Simulation summary

Calculations on SiI* → I* + Si* on Co/Si-terminated CoSi(100) with optB88-vdW//rev-vdW-DF2 (remark: not checked against measurements) yield an energy change of the surface reaction, each species adsorbed on its own of 0.15 eV. With HSE06 on r2SCAN+rVV10 geometries, we obtain for layered hexagonal Al0.75Sc0.25N doped with 8.33 cat% B, held flat (clamped to the wurtzite phase's (0001) plane at +3% biaxial strain, one quasi-random Al32Sc12B4N48 cell) (remark: not checked against measurements) a VBM relative to the wurtzite film's VBM (anion-aligned) of 0.33 eV and a conduction band minimum relative to that of the wurtzite film, aligned at the anions of 0.02 eV. Calculations on a W interstitial in corundum-type Ga2O3 (in the growth that favours it most, with chemical potentials relative to the elements of 0 eV for W) with r2SCAN with HSE06 band edges (remark: a lower state may be missing; an unsure finite-size correction; not checked against measurements) yield a defect formation energy at the valence band maximum (q = +6) of -11.82 eV, a defect formation energy at the valence band maximum (q = +5) of -9.73 eV, a defect formation energy at the valence band maximum (q = +4) of -7.37 eV, a defect formation energy at the valence band maximum (q = +3) of -4.24 eV and an energy of defect formation with the Fermi level at the gap centre of 1.87 eV. Calculations on a Cl interstitial in ordered In0.75Al0.25As [P-43m] (an ordered alloy, in the growth that favours it most, with chemical potentials relative to the elements of -2.07 eV for Cl) with r2SCAN+rVV10 with HSE06 band edges (remark: a lower state may be missing; not checked against measurements) yield a defect formation energy at the valence band maximum (q = +1) of 1.96 eV, a defect formation energy at the valence band maximum (q = 0) of 2.89 eV, a defect formation energy at the valence band maximum (q = -1) of 3.63 eV and an energy of defect formation with the Fermi level at the gap centre of 2.48 eV. Calculations on NbCl5 adsorbed on bare Cu(111) (coverage 1.14 per nm², intact) with rev-vdW-DF2 (remark: the same calculation in r2SCAN+rVV10 missed its lab check) yield a binding energy to the surface (negative if bound) of -1.47 eV. With harmonic transition-state theory on r2SCAN+rVV10//rev-vdW-DF2, we obtain for CNH(ads) → CN(ads) + H(ads) on Al-terminated γ-TiAl(110) (remark: the same calculation in rev-vdW-DF2 missed its lab check on barriers; the slab's lower magnetic state isn't used) a log10 k_f(200 °C) in s⁻¹ of 4.2, a log10 k_f(300 °C) in s⁻¹ of 5.7, a log10 k_f(400 °C) in s⁻¹ of 6.9 and a log₁₀(k_−1/s⁻¹), reverse step, per site with θ = 1 for each reacting adsorbate, T = 300 °C of 1.4. Calculations on SiHN(CH3)2 on a NiSi(010) surface terminated by both Ni and Si atoms (indexed with b < a < c) with rev-vdW-DF2 yield a minimum bond length from adsorbed-species nitrogen to surface silicon of 1.94 Å, a minimum bond length from adsorbed-species silicon to surface nickel of 2.26 Å, a shortest bond from adsorbate Si to surface Si of 2.37 Å, a max. C-N bond length (adsorbate) of 1.49 Å, an intra-adsorbate N–Si bond length of 1.94 Å and an intra-adsorbate Si–H bond length of 1.51 Å. With HSE06, we obtain for substitutional In on the Sn site in rutile SnO2 [P42/mnm] (in its lowest form at each charge) (remark: the supercell may bias an open shell's anisotropy; not checked against measurements) a hydrostatic strain-induced shift in formation energy for charge state q = 0 at ΔV/V = -1.5% of 110 meV, a hydrostatic strain-induced shift in formation energy for charge state q = 0 at ΔV/V = +1.5% of -109 meV, a formation energy at -2% (001) biaxial strain relative to the unstrained crystal, q = 0 of 171 meV, a formation energy at +2% (001) biaxial strain relative to the unstrained crystal, q = 0 of -165 meV, a change in defect formation energy at -1% strain under uniaxial stress along [100], charge state 0 of 15 meV and a change in defect formation energy at +1% strain under uniaxial stress along [100], charge state 0 of -19 meV. With r2SCAN + T-matrix and Boltzmann transport, we obtain for substitutional H on the O site in ZnO (charge +1, no free-carrier scattering, 1e20 defects/cm³, averaged over directions) (remark: this method missed its lab check on dopants that give free carriers; rough, as an atom is too loosely held to be harmonic) a lattice thermal conductivity κ_L at 300 K in the mass-only approximation for defect scattering of 47.7 W/mK. With scalar-relativistic CCSD(T), we obtain for an isolated pair of neutral B and I atoms (lowest electronic state found, relative to the separate atoms) (remark: not checked against measurements; the basis may hold a barely bound electron too tightly) an interatomic potential energy U(r) at r = 0.15 Å of 8755.3 eV. With r2SCAN, we obtain for substitutional N on the S site adjacent to a H interstitial in 2H-MoS2 (2H polytype, at the measured lattice, charge 0, C3v symmetry, local vibrational mode: the 5th highest of 5, mostly of atoms other than the defect's H and N, in a phonon gap) a maximum kinetic energy distribution (KED) fraction among the 3 molybdenum atoms 2.09 Å from the defect's nitrogen of 0.19, a 2nd highest kinetic energy distribution (KED) fraction among the 3 molybdenum atoms 2.09 Å from the defect's nitrogen of 0.18 and a mode KE fraction on one Mo at 2.09 Å from defect N (3rd highest of 3 values) of 0.14. Calculations on a slab model of the tetragonal Hf0.5Zr0.5O2 (110) surface (P42/nmc, free-standing, 6 cation layers) (indexed on a 3.6 × 3.6 × 5.2 Å cell, Hf and Zr in alternate planes, with 2 HCl taken up on each face per 26 Å² cell) with HSE06 on r2SCAN+rVV10 geometries (remark: not checked against measurements; it may have no barrier to the lower form; sensitive to the arrangement of H; only metastable) yield a magnitude of the vacuum-level offset between the two faces of 0.01 eV and a ΔIP vs. bare film (bulk VBM reference, mean of both surfaces) of 0.73 eV. Calculations on WCl5 adsorbed on a full inhibitor layer of (dimethylamino)trimethylsilane (bound by SiMe3(NMe2) + H* → SiC3H9* + C2H7N; 2.7 per nm²), less one molecule per cell, on a-Al2O3 (7.2 OH/nm²) (1.11 nm² cell) with rev-vdW-DF2//r2SCAN+rVV10 (remark: not checked against measurements; one patch of a glass that a learned potential made; the slab has a lower form) yield a ΔE_ads for the molecularly adsorbed state (negative = stable) of -1.36 eV. With r2SCAN on PBEsol geometries, we obtain for structurally amorphous Al3Ta (melt-quenched) (remark: a learned potential made the glass) an approximate Al share of the PDOS at E_F of 19 % and an approximate Ta share of the PDOS at E_F of 80 %. Calculations on an ordered monolayer of the phosphonic acid C12H27O3P (R-PO(OH)2 → RPO3H* + ½ H2, R = dodecyl) on unmodified rhodium (111) (3.22 molecules per nm², 1 per cell) with BEEF-vdW on rev-vdW-DF2 geometries (remark: not checked against measurements) yield a reaction energy per molecule relative to the uncoated surface and gas-phase molecules (negative = favorable) of -1.85 eV and a WF of the uncoated surface of 5.37 eV. With B2GP-PLYP-D3(BJ)//ωB97X-D3(BJ), we obtain for the RuBr2 + Cl⁺ + 2e⁻ channel in the electron ionization of gas-phase RuClBr2 (remark: not checked against measurements) a thermodynamic threshold energy at 0 K of 15.46 eV. With r2SCAN+rVV10, we obtain for I on Te's site in rhombohedral Sb2Te3 [R-3m] (on the 6c site with 3 Sb neighbours at a mean 3.00 Å) an iodine Bader net charge at a total defect charge of +1 of -0.39 e. With HSE06 on r2SCAN geometries, we obtain for InGaZnO4 (R3m) containing 1.4×10²¹ cm⁻³ of Se_O defects (2.78% of O sites) (crystal with Ga and Zn in separate layers, periodic array of neutral dopants, site beside 1 Ga and 3 Zn, at the undoped r2SCAN lattice, site symmetry m, no spin-orbit coupling) (remark: not checked against measurements; another form is close in energy, and other methods may prefer it; the valence band edge is ill-defined) a calculated average in-gap impurity band energy relative to the VBM of 0.64 eV, a calculated energy of the in-gap impurity band bottom with respect to the valence band edge of 0.53 eV, a calculated in-gap impurity band maximum above the valence band edge of 0.81 eV, an occupancy of the in-gap impurity band of 100 %, a projection of the in-gap impurity band onto the Se atom of 37 % and a degree of localisation of the in-gap impurity band on the atoms neighbouring Se of 16 %. Calculations on the dissociation of an isolated ReF6 molecule into ReF5 and F⁻ upon capture of a free electron with r2SCAN-D4//ωB97X-D3(BJ) (remark: not checked against measurements) yield a thermodynamic threshold energy at 0 K of 1.17 eV. Calculations on interstitial Ru in YAG (Y3Al5O12) [Ia-3d] (with the pure elements as reservoirs) with rev-vdW-DF2 with HSE06 band edges (remark: a lower state may be missing; not checked against measurements) yield an energy of defect formation with the Fermi level at the gap centre of 6.73 eV and an equilibrium charge state for a mid-gap Fermi level of 2 e. With LDA on rescaled PBEsol geometries, we obtain for the (211) surface of Mo [Im-3m] (unreconstructed) (remark: not checked against measurements) a surface energy per unit area of 3.38 J/m². Experiment gives Mo (Im-3m) a mean surface energy of 1.96 J/m² (at melting point). With ωB97M-V//ωB97X-D3(BJ), we obtain for gaseous Co(CO)2(NO)(NCMe) (name: (acetonitrile)dicarbonyl(nitrosyl)cobalt) (remark: spin-contaminated; the ion is at best metastable) a Co 3d character of the excess-electron orbital in the relaxed anion of 76 %, a N 2p character of the excess-electron orbital in the relaxed anion of 9 %, a C 2p character of the excess-electron orbital in the relaxed anion of 5 % and an excess-electron orbital RMS radius (optimised anion) of 1.4 Å. With transition-state theory on r2SCAN+rVV10, we obtain for the reaction AlCl3(g) + H* → AlCl2* + HCl(g) (exchange with a surface group; the molecule's Cl atom bonds to the surface group's H atom, and the rest of the molecule stays on the surface) at a surface Al atom on H/AlN(0001) (H on three top atoms in four, 1.00 nm² cell) (remark: not checked against measurements; a higher saddle may lie on the way; a lower path may exist; the barrier may be largely the molecule's release from another site) a decadic logarithm of the rate per available site in 1/s, from the gas phase over the barrier, at 1 Torr and 1100 °C of 2.0, a decadic logarithm of the rate per available site in 1/s, from the gas phase over the barrier, at 1 Torr and 1350 °C of 2.1, a decadic logarithm of the rate per available site in 1/s, from the gas phase over the barrier, at 1 Torr and 1600 °C of 2.1, a log10 of the rate constant in s⁻¹ from the adsorbed state at 1100 °C of 3.3, a log10 of the rate constant in s⁻¹ from the adsorbed state at 1350 °C of 5.0 and a log10 of the rate constant in s⁻¹ from the adsorbed state at 1600 °C of 6.2. Calculations on an In atom (bonded to 6 O and 1 H; to 6 O without the defect; 1.91 Å from the defect) at interstitial H (charge -1; as H on metal; nearest metals In at 1.8 Å, In at 1.9 Å, Ga at 2.8 Å, Ga at 3.0 Å and Ga at 3.7 Å) in amorphous In-Ga oxide (In:Ga = 3:1) with r2SCAN (remark: such values missed their lab check, which had only other elements; a learned potential made the glass; usually not the lowest form at this charge) yield a ¹¹⁵In NMR quadrupolar coupling parameter C_Q of 137 MHz and an asymmetry parameter of the nuclear quadrupole interaction of 0.46. With ωB97M-V//ωB97X-D3(BJ), we obtain for the ligand redistribution Ga(CH3)3(g) + SiH2I2(g) → Ga(CH3)2I(g) + SiH2ICH3(g) an Eckart tunneling coefficient of the highest-lying transition state at 100 °C of 1, an Eckart tunneling coefficient of the highest-lying transition state at 200 °C of 1, an Eckart tunneling coefficient of the highest-lying transition state at 300 °C of 1 and an Eckart tunneling coefficient of the highest-lying transition state at 400 °C of 1. Calculations on Y2Pt [Pnma] (r2SCAN structure, axes b < a < c) with HSE06 yield a ρ₀λ product along a (constant mean free path approximation) of 39.2 ×10⁻¹⁶ Ω m², a (ρ₀λ)_b, constant mean free path of 14.7 ×10⁻¹⁶ Ω m², a ρλ along the c axis at constant λ of 25.6 ×10⁻¹⁶ Ω m² and a ratio λ/⟨σ⟩ of mean free path to direction-averaged conductivity (constant λ) of 22.7 ×10⁻¹⁶ Ω m². Calculations on the gas-phase bond fission of ScCl2(NCO) yielding ScCl(NCO) + Cl with CCSD(T)//ωB97X-D3(BJ) (remark: not checked against measurements) yield a ΔE_diss(0 K) of 5.53 eV. With r2SCAN+rVV10, we obtain for wurtzite GaN with Be on 4.17% of the cation sites and Ti on 4.17% of the cation sites (stress-free, one quasi-random Ga44Be2Ti2N48 cell) an average Bader charge of Ga of 1.66 e, an average Bader charge of Be of 1.73 e, an average Bader charge of Ti of 2.05 e and an average Bader charge of N of -1.68 e. Calculations on an Al vacancy defect in Ru2Al3 [I4/mmm] with r2SCAN (remark: this method missed its lab check on diffusion in compounds; a lower path may exist; uses lower magnetic states in which it wasn't relaxed) yield an E_m along c of 2.09 eV and a c-axis diffusion activation energy Q, E_f + E_m, stoichiometric composition at 300 °C of 4.43 eV. With r2SCAN+rVV10, we obtain for the reaction O-H* + Hf(NEtMe)4 → O-Hf(NEtMe)3* + HNEtMe (first ligand exchange) on hydroxylated monoclinic HfO2(-111), with 2.3 terminal OH and 2.3 bridging OH per nm² (1.31 nm² cell) a d(H–N) at the TS (bond formed) of 1.45 Å, a d(Hf–O) at the TS (bond formed) of 2.18 Å, a d(O–H) at the TS (bond cleaved) of 1.09 Å, a d(Hf–N) at the TS (bond cleaved) of 2.26 Å and a lower-bound estimate of the transition structure's imaginary frequency of 398 cm-1. Calculations on Sb 2-mer on monolayer hexagonal BN (lowest form found, unreacted with the surface) with r2SCAN+rVV10 (remark: this method missed its lab check) yield an energy released per atom when isolated adatoms aggregate into the cluster (positive if exothermic) of 1.41 eV, an E_(N−1) + E_1 − E_N (adsorbed clusters and isolated adatom) of 2.82 eV and a binding energy per atom relative to free atoms (positive = bound) of 1.57 eV. With transition-state theory on optB88-vdW//r2SCAN+rVV10, we obtain for the reaction SnCl4 → SnCl3* + Cl* (opening one of the surface's Si-O bonds) on dried non-crystalline SiO2 featuring exposed, strained Si sites and free OH groups at an areal density of 1.4 nm⁻² (1.45 nm² cell, gas at 10 Pa) (remark: r2SCAN+rVV10 missed its lab check on sticking probabilities; an unconfirmed saddle; one patch of a glass that a learned potential made; the slab has a lower form; with estimated vibrations) a base-10 logarithm of the per-site net rate in s⁻¹ at 150 °C, assuming no competing reactions of 1.9, a base-10 logarithm of the per-site net rate in s⁻¹ at 250 °C, assuming no competing reactions of 1.6, a base-10 logarithm of the per-site net rate in s⁻¹ at 350 °C, assuming no competing reactions of 1.4 and a base-10 logarithm of the per-site net rate in s⁻¹ at 450 °C, assuming no competing reactions of 1.2.